Compound & Space group & Functional & B_0 [GPa] \\
\hline
MgCd3Hg2S6 & No. 156 & N12 & 58 \\